DFT results

compound & symmetry & system & method & calculated E$_g$ (direct) [eV] \\
\hline
LiBiHf2O6 & C2/m & +1.6% biaxial strain in the (001) plane, other dimensions held & HSE06@PBE & 4.410 \\
HfSiC2 & P3m1 & - & HSE06@PBE & 1.574 \\
monoclinic Al$_6$As$_5$P & Pm, monoclinic & (001) in-plane biaxial strain of -4.5%, no out-of-plane cell relaxation & rSCAN & 1.365 \\
TaNbO5 & Pmm2 & +2% biaxial strain in the (001) plane & r²SCAN & 2.537 \\